Relaxed structures from a DFT study of W on Si's site at the perfect screw dislocation in Si (Fd-3m)

They can include metastable forms and reference structures, such as a clean host or a free molecule. Learned potentials proposed many of the starting structures, and made any amorphous part.

The defect in the dipole's cell (Si575W, charge -2), relaxed in r2SCAN:
576
Lattice="20.3435 -18.8596 1.9249 19.8426 18.8596 -1.9245 0 0 15.3992" pbc="T T T"
Si 28.896 9.805 -0.957
Si 13.28 8.978 -0.701
Si 26.671 9.035 -0.739
Si 13.278 6.62 -0.631
Si 15.502 9.779 -0.559
Si 24.413 12.998 -0.577
Si 17.767 5.875 -0.466
Si 24.457 5.907 -0.544
Si 19.987 6.679 -0.457
Si 19.976 9.036 -0.498
Si 22.2 9.836 -0.541
Si 15.496 12.138 -0.528
Si 22.188 12.196 -0.486
Si 17.715 12.938 -0.446
Si 17.796 3.521 -0.325
Si 17.686 15.295 -0.313
Si 19.899 16.104 -0.287
Si 15.733 0.364 -0.03
Si 39.002 0.384 0.011
Si 19.814 18.457 -0.042
Si 13.567 -0.452 0.05
Si 26.78 -0.388 0.071
Si 5.582 0.441 0.087
Si 32.205 0.548 0.346
Si 24.669 -3.507 0.395
Si 13.501 -2.811 0.362
Si 5.482 2.787 0.364
Si 34.553 3.568 0.441
Si 26.901 -2.723 0.524
Si 11.316 -3.703 0.648
Si 7.715 3.514 0.61
Si 11.305 -6.022 0.722
Si 29.015 0.094 0.705
Si 32.338 2.853 0.659
Si 7.711 5.891 0.702
Si 29.157 -6.629 0.818
Si 30.022 6.628 0.833
Si 30.016 8.995 0.916
Si 9.054 -6.695 1.044
Si 27.858 3.408 1.027
Si 9.926 6.667 1.044
Si 9.927 9.034 0.958
Si 31.355 -5.801 1.144
Si 31.305 -3.393 1.144
Si 27.812 5.8 1.08
Si 12.159 9.796 1.171
Si 25.555 9.83 1.224
Si 12.203 2.68 1.349
Si 14.409 5.848 1.339
Si 25.546 12.199 1.297
Si 6.757 -2.668 1.381
Si 16.634 6.646 1.432
Si 23.336 6.693 1.39
Si 16.625 9.003 1.381
Si 23.324 9.052 1.364
Si 18.847 9.805 1.426
Si 14.375 12.933 1.382
Si 4.54 -3.496 1.502
Si 33.557 -2.762 1.504
Si 25.613 2.746 1.498
Si 14.425 3.489 1.488
Si 21.112 5.898 1.473
Si 18.835 12.162 1.471
Si 21.054 12.965 1.463
Si 10.279 -0.549 1.609
Si 18.921 2.733 1.632
Si 21.136 3.541 1.604
Si 21.021 15.32 1.607
Si 23.356 -0.394 1.922
Si 33.57 -0.423 1.919
Si 2.17 0.412 1.911
Si 12.4 0.356 1.884
Si 18.99 0.382 1.897
Si 25.529 0.402 1.857
Si 16.781 -0.432 1.952
Si 6.666 -0.342 2.032
Si 35.759 0.391 1.979
Si 19.142 -16.123 2.195
Si 21.357 -15.31 2.21
Si 21.289 -3.539 2.206
Si 16.831 -2.785 2.185
Si 21.345 -12.953 2.339
Si 19.098 -6.689 2.34
Si 21.316 -5.89 2.348
Si 14.617 -3.591 2.292
Si 23.502 -2.733 2.252
Si 35.67 2.736 2.296
Si 4.354 3.573 2.289
Si 16.902 -12.183 2.386
Si 23.564 -12.147 2.411
Si 16.891 -9.834 2.431
Si 23.57 -9.788 2.441
Si 19.109 -9.041 2.385
Si 14.628 -5.947 2.423
Si 14.685 -12.957 2.486
Si 25.802 -6.622 2.512
Si 10.149 -2.774 2.516
Si 12.408 -9.104 2.625
Si 25.791 -8.978 2.576
Si 12.412 -6.753 2.633
Si 28.064 -3.486 2.582
Si 31.145 3.565 2.636
Si 28.041 -5.853 2.697
Si 8.811 2.869 2.657
Si 31.14 5.905 2.739
Si 8.701 0.562 2.936
Si 28.896 9.81 2.892
Si 7.933 -5.873 3.035
Si 28.904 2.83 3.026
Si 11.058 5.856 3.037
Si 32.497 -6.703 3.068
Si 28.794 0.499 3.057
Si 26.699 6.623 3.069
Si 13.274 9.009 3.147
Si 26.681 9.004 3.099
Si 7.94 -3.502 3.157
Si 30.284 -2.754 3.193
Si 11.06 3.488 3.181
Si 13.283 6.644 3.219
Si 24.458 5.903 3.304
Si 19.972 9.031 3.348
Si 15.503 9.785 3.288
Si 22.196 9.831 3.304
Si 15.493 12.143 3.317
Si 24.408 12.99 3.26
Si 34.694 -3.566 3.423
Si 24.48 3.549 3.418
Si 17.76 5.866 3.379
Si 19.982 6.673 3.387
Si 22.184 12.19 3.361
Si 17.714 12.941 3.405
Si 3.389 -2.724 3.485
Si 15.564 2.699 3.471
Si 22.259 2.759 3.545
Si 17.783 3.51 3.518
Si 17.686 15.297 3.542
Si 36.914 -2.776 3.556
Si 19.899 16.105 3.569
Si 3.227 -0.382 3.825
Si 26.723 -0.366 3.788
Si 36.903 -0.423 3.839
Si 15.604 0.357 3.827
Si 22.285 0.41 3.821
Si 13.378 -0.459 3.931
Si 20.096 -0.405 3.852
Si 5.394 0.434 3.902
Si 32.522 0.38 3.926
Si 39.098 0.388 3.869
Si 19.842 18.455 3.857
Si 22.486 -16.097 4.108
Si 17.953 -3.567 4.126
Si 20.165 -2.756 4.1
Si 18.041 -15.331 4.162
Si 24.639 -3.497 4.243
Si 13.486 -2.804 4.21
Si 30.435 -0.589 4.249
Si 5.468 2.793 4.214
Si 18.015 -12.975 4.289
Si 24.686 -12.932 4.338
Si 20.234 -12.174 4.276
Si 20.227 -9.817 4.313
Si 15.757 -6.719 4.337
Si 22.442 -6.659 4.299
Si 17.975 -5.921 4.258
Si 34.527 3.502 4.277
Si 15.76 -9.073 4.372
Si 22.448 -9.016 4.353
Si 24.664 -5.856 4.394
Si 26.861 -2.692 4.367
Si 32.306 2.702 4.428
Si 13.541 -12.219 4.457
Si 26.91 -12.148 4.507
Si 13.54 -9.873 4.513
Si 26.914 -9.793 4.517
Si 11.254 -3.531 4.461
Si 7.653 3.684 4.497
Si 11.262 -5.907 4.557
Si 7.669 6.004 4.57
Si 29.154 -6.682 4.686
Si 30.012 6.682 4.714
Si 29.144 -9.04 4.76
Si 9.931 9.026 4.818
Si 30.015 9.035 4.78
Si 9.047 -6.683 4.899
Si 9.922 6.669 4.892
Si 31.408 -6.019 5.005
Si 27.799 5.882 5.002
Si 31.418 -3.701 5.07
Si 27.804 3.514 5.06
Si 12.163 9.771 5.057
Si 25.546 9.834 5.051
Si 25.535 12.197 5.137
Si 6.764 -2.699 5.204
Si 12.212 2.651 5.227
Si 14.407 5.838 5.187
Si 23.33 6.694 5.234
Si 16.626 8.997 5.227
Si 23.32 9.052 5.21
Si 14.385 12.908 5.245
Si 4.543 -3.51 5.342
Si 14.433 3.474 5.343
Si 21.106 5.901 5.319
Si 16.634 6.638 5.281
Si 18.849 9.804 5.275
Si 18.836 12.163 5.323
Si 21.058 12.967 5.313
Si 33.599 -2.807 5.377
Si 25.577 2.779 5.365
Si 21.129 3.546 5.448
Si 8.675 0.53 5.461
Si 18.913 2.736 5.476
Si 21.025 15.325 5.461
Si 6.553 -0.375 5.742
Si 18.966 0.384 5.726
Si 25.627 0.433 5.685
Si 33.665 -0.451 5.753
Si 16.776 -0.432 5.757
Si 23.421 -0.378 5.764
Si 2.199 0.411 5.822
Si 35.831 0.362 5.814
Si 12.298 0.325 5.878
Si 19.171 -16.119 6.046
Si 16.824 -2.782 6.027
Si 21.381 -15.313 6.061
Si 14.614 -3.59 6.138
Si 21.286 -3.532 6.061
Si 23.5 -2.721 6.11
Si 35.677 2.705 6.132
Si 4.358 3.572 6.148
Si 21.358 -12.956 6.19
Si 16.888 -12.205 6.238
Si 19.102 -9.048 6.238
Si 19.094 -6.692 6.194
Si 21.313 -5.888 6.201
Si 14.666 -13.003 6.341
Si 23.575 -12.154 6.263
Si 16.881 -9.849 6.284
Si 23.569 -9.798 6.292
Si 14.631 -5.943 6.266
Si 25.795 -9.017 6.421
Si 12.407 -6.724 6.439
Si 25.789 -6.656 6.357
Si 28.009 -3.513 6.405
Si 8.815 2.754 6.366
Si 12.406 -9.078 6.456
Si 28.015 -5.876 6.543
Si 10.159 -2.884 6.509
Si 31.131 3.479 6.454
Si 31.139 5.85 6.564
Si 30.383 -0.609 6.706
Si 10.261 -0.577 6.783
Si 28.889 9.824 6.753
Si 7.917 -5.872 6.891
Si 30.263 -2.918 6.927
Si 11.04 5.847 6.885
Si 26.654 6.723 6.931
Si 32.508 -6.739 6.991
Si 7.91 -3.505 7.035
Si 28.903 2.755 6.996
Si 11.025 3.479 7.005
Si 13.282 8.966 7.007
Si 26.657 9.07 6.952
Si 13.279 6.612 7.071
Si 15.506 9.764 7.139
Si 24.415 12.991 7.114
Si 17.769 5.876 7.233
Si 24.441 5.925 7.158
Si 19.991 6.677 7.241
Si 19.976 9.034 7.2
Si 22.201 9.834 7.155
Si 15.498 12.118 7.175
Si 22.188 12.193 7.213
Si 34.71 -3.598 7.298
Si 3.402 -2.726 7.332
Si 15.585 2.71 7.332
Si 24.455 3.571 7.286
Si 17.712 12.933 7.26
Si 36.917 -2.787 7.42
Si 22.241 2.766 7.395
Si 17.8 3.521 7.376
Si 17.68 15.291 7.407
Si 19.891 16.102 7.423
Si 32.397 0.304 7.627
Si 22.267 0.414 7.641
Si 3.347 -0.383 7.707
Si 20.068 -0.402 7.688
Si 26.633 -0.385 7.69
Si 36.876 -0.44 7.722
Si 15.737 0.367 7.675
Si 39.06 0.381 7.733
Si 19.787 18.45 7.713
Si 13.57 -0.448 7.753
Si 5.575 0.437 7.797
Si 20.153 -2.753 7.949
Si 28.745 0.543 7.896
Si 22.491 -16.094 7.974
Si 18.044 -15.337 8.003
Si 17.942 -3.563 7.974
Si 18.016 -12.983 8.136
Si 20.234 -12.179 8.122
Si 22.438 -6.663 8.149
Si 17.967 -5.919 8.11
Si 24.64 -3.507 8.09
Si 13.504 -2.807 8.063
Si 5.478 2.783 8.069
Si 34.523 3.467 8.108
Si 24.691 -12.931 8.2
Si 20.225 -9.823 8.161
Si 15.753 -9.078 8.223
Si 22.445 -9.02 8.201
Si 15.747 -6.721 8.189
Si 24.659 -5.865 8.24
Si 26.859 -2.705 8.232
Si 32.305 2.639 8.239
Si 13.527 -12.225 8.301
Si 11.317 -3.697 8.349
Si 7.711 3.508 8.314
Si 26.905 -12.13 8.407
Si 13.525 -9.861 8.357
Si 26.909 -9.78 8.397
Si 11.305 -6.015 8.425
Si 7.708 5.883 8.406
Si 29.146 -6.676 8.536
Si 29.144 -9.037 8.615
Si 30.024 6.664 8.552
Si 30.025 9.025 8.623
Si 9.052 -6.68 8.75
Si 9.923 6.654 8.749
Si 9.923 9.017 8.67
Si 27.768 5.998 8.837
Si 31.369 -5.926 8.871
Si 27.763 3.681 8.878
Si 12.158 9.764 8.89
Si 25.548 9.845 8.928
Si 31.353 -3.568 8.957
Si 14.411 5.848 9.043
Si 25.544 12.209 8.996
Si 6.756 -2.67 9.082
Si 12.203 2.681 9.051
Si 16.636 6.644 9.134
Si 23.333 6.7 9.1
Si 16.627 9 9.085
Si 23.321 9.058 9.068
Si 18.849 9.802 9.127
Si 14.372 12.895 9.084
Si 4.54 -3.501 9.199
Si 33.58 -2.823 9.22
Si 25.579 2.793 9.209
Si 14.427 3.489 9.191
Si 21.111 5.9 9.178
Si 18.834 12.158 9.175
Si 21.054 12.961 9.164
Si 10.281 -0.546 9.307
Si 18.926 2.736 9.339
Si 21.142 3.544 9.316
Si 21.018 15.317 9.312
Si 25.497 0.437 9.537
Si 33.489 -0.482 9.551
Si 23.334 -0.378 9.613
Si 35.693 0.344 9.648
Si 2.151 0.405 9.64
Si 12.401 0.357 9.586
Si 18.997 0.387 9.616
Si 16.787 -0.427 9.662
Si 6.667 -0.344 9.736
Si 19.161 -16.124 9.897
Si 21.369 -15.309 9.913
Si 21.281 -3.537 9.906
Si 16.835 -2.781 9.89
Si 21.349 -12.953 10.041
Si 19.093 -6.698 10.041
Si 14.621 -3.585 9.994
Si 23.49 -2.72 9.951
Si 35.661 2.694 9.978
Si 4.348 3.57 9.995
Si 16.882 -12.22 10.084
Si 23.565 -12.148 10.113
Si 16.877 -9.861 10.131
Si 23.567 -9.79 10.143
Si 19.099 -9.055 10.086
Si 14.633 -5.94 10.125
Si 21.311 -5.891 10.05
Si 14.66 -13.027 10.176
Si 25.791 -6.628 10.21
Si 10.15 -2.769 10.217
Si 12.415 -9.087 10.329
Si 25.785 -8.983 10.277
Si 12.417 -6.738 10.335
Si 28.041 -3.494 10.267
Si 31.17 3.468 10.277
Si 28.023 -5.859 10.393
Si 28.791 0.563 10.352
Si 8.809 2.868 10.359
Si 31.161 5.837 10.404
Si 8.702 0.561 10.636
Si 28.898 9.824 10.601
Si 7.932 -5.865 10.74
Si 28.915 2.855 10.706
Si 11.058 5.853 10.742
Si 32.495 -6.747 10.814
Si 26.679 6.709 10.831
Si 26.668 9.064 10.828
Si 7.941 -3.497 10.86
Si 30.254 -2.767 10.858
Si 11.059 3.486 10.883
Si 13.283 6.64 10.928
Si 13.275 9.003 10.863
Si 24.457 5.921 11.019
Si 15.504 9.782 10.994
Si 22.196 9.831 11.009
Si 15.49 12.137 11.027
Si 24.409 12.987 10.966
Si 34.685 -3.618 11.144
Si 17.761 5.868 11.084
Si 19.983 6.673 11.093
Si 19.973 9.03 11.051
Si 22.185 12.189 11.062
Si 17.71 12.94 11.107
Si 3.388 -2.729 11.187
Si 15.567 2.701 11.174
Si 17.786 3.512 11.224
Si 24.493 3.566 11.155
Si 17.673 15.298 11.246
Si 36.881 -2.785 11.27
Si 22.274 2.765 11.262
Si 19.887 16.105 11.27
Si 26.796 -0.317 11.384
Si 3.229 -0.386 11.536
Si 32.416 0.321 11.542
Si 15.607 0.359 11.533
Si 13.38 -0.456 11.634
Si 20.131 -0.397 11.569
Si 36.715 -0.44 11.606
Si 5.395 0.434 11.608
Si 22.332 0.416 11.551
Si 38.968 0.368 11.603
Si 19.803 18.455 11.551
Si 30.268 -0.543 11.713
Si 22.478 -16.101 11.82
Si 17.96 -3.564 11.829
Si 20.175 -2.75 11.808
Si 18.03 -15.35 11.851
Si 24.654 -3.472 11.929
Si 13.489 -2.8 11.912
Si 5.467 2.793 11.917
Si 18.008 -12.991 11.987
Si 24.682 -12.935 12.042
Si 20.227 -12.18 11.975
Si 20.225 -9.821 12.013
Si 15.759 -6.723 12.036
Si 22.449 -6.651 11.999
Si 17.978 -5.92 11.96
Si 26.868 -2.639 12.044
Si 34.53 3.482 11.954
Si 13.542 -12.241 12.144
Si 15.76 -9.081 12.071
Si 22.448 -9.012 12.053
Si 24.671 -5.835 12.092
Si 32.335 2.643 12.096
Si 26.905 -12.15 12.209
Si 13.542 -9.887 12.206
Si 26.908 -9.795 12.218
Si 11.256 -3.524 12.162
Si 7.653 3.687 12.198
Si 11.265 -5.898 12.258
Si 7.669 6.007 12.27
Si 29.135 -6.682 12.385
Si 30.042 6.649 12.395
Si 29.133 -9.038 12.461
Si 9.929 9.036 12.516
Si 30.029 9.01 12.464
Si 9.051 -6.672 12.603
Si 9.921 6.677 12.593
Si 31.369 -5.991 12.71
Si 27.827 5.871 12.697
Si 31.339 -3.674 12.79
Si 27.892 3.502 12.767
Si 12.155 9.799 12.759
Si 25.543 9.848 12.783
Si 6.766 -2.698 12.904
Si 12.212 2.651 12.928
Si 14.409 5.836 12.891
Si 23.329 6.697 12.948
Si 16.626 9.001 12.933
Si 23.319 9.055 12.918
Si 25.534 12.206 12.853
Si 14.371 12.924 12.945
Si 4.546 -3.513 13.043
Si 33.542 -2.864 13.049
Si 14.433 3.473 13.045
Si 21.107 5.901 13.025
Si 16.633 6.642 12.985
Si 18.85 9.805 12.976
Si 18.838 12.163 13.02
Si 21.06 12.968 13.011
Si 25.65 2.79 13.078
Si 8.682 0.532 13.159
Si 18.918 2.736 13.181
Si 21.133 3.546 13.157
Si 21.028 15.325 13.153
Si 6.562 -0.374 13.44
Si 18.979 0.385 13.432
Si 25.798 0.448 13.387
Si 33.222 -0.579 13.529
Si 16.786 -0.432 13.459
Si 23.543 -0.359 13.482
Si 2.174 0.41 13.516
Si 12.296 0.325 13.579
Si 35.492 0.317 13.589
Si 16.828 -2.782 13.727
Si 19.133 -16.135 13.755
Si 21.353 -15.323 13.765
Si 14.617 -3.59 13.837
Si 21.312 -3.521 13.764
Si 23.535 -2.708 13.813
Si 4.351 3.576 13.846
Si 21.349 -12.962 13.89
Si 16.882 -12.212 13.934
Si 19.103 -9.047 13.938
Si 19.102 -6.689 13.894
Si 21.323 -5.88 13.901
Si 35.602 2.686 13.856
Si 14.665 -13.018 14.032
Si 23.57 -12.15 13.963
Si 16.882 -9.853 13.982
Si 23.576 -9.789 13.991
Si 14.633 -5.944 13.964
Si 12.412 -9.084 14.148
Si 25.804 -8.99 14.118
Si 12.41 -6.728 14.135
Si 25.817 -6.618 14.054
Si 28.087 -3.403 14.06
Si 8.818 2.756 14.064
Si 31.204 3.427 14.12
Si 28.04 -5.794 14.231
Si 10.159 -2.883 14.209
W 30.466 0.031 14.239
Si 31.155 5.814 14.252
Si 29.1 2.342 14.433
Si 30.278 -2.446 14.501
Si 10.261 -0.577 14.485
Si 7.917 -5.869 14.595
Si 11.041 5.852 14.582
Si 26.684 6.677 14.637
Si 32.486 -6.702 14.689
Si 7.912 -3.503 14.736
Si 11.027 3.483 14.704
Si 34.682 -3.583 14.986
Si 3.405 -2.725 15.028
Si 15.583 2.707 15.03
Si 24.479 3.551 14.985
Si 36.893 -2.779 15.115
Si 22.259 2.761 15.096
Si 22.316 0.409 15.335
Si 3.356 -0.38 15.388
Si 20.101 -0.402 15.384
Si 36.792 -0.427 15.389
Si 20.164 -2.753 15.648
Si 22.481 -16.094 15.672
Si 17.99 -15.367 15.709
Si 17.949 -3.561 15.673
Si 17.995 -13.001 15.836
Si 20.217 -12.191 15.82
Si 22.445 -6.664 15.847
Si 17.97 -5.916 15.807
Si 24.691 -12.926 15.898
Si 20.223 -9.829 15.86
Si 15.755 -9.077 15.921
Si 22.444 -9.022 15.899
Si 15.749 -6.721 15.886
Si 24.67 -5.863 15.939
Si 13.531 -12.23 15.993
Si 26.906 -12.117 16.104
Si 13.527 -9.867 16.05
Si 26.918 -9.762 16.091
Si 29.15 -9.001 16.306
